Calculated properties

r2SCAN+rVV10 with HSE06 band edges run on Al4Sb3As (P-43m), Al-site vanadium, an ordered alloy (remark: this method missed its lab check) finished: highest stable charge = 0.00 e, lowest stable charge = -1 e
DD-RSH-CAM run on InAl3As4 (P-43m), As-site C, an ordered alloy (remark: this method missed its lab check) finished: highest stable charge = 0.00 e, lowest stable charge = -1 e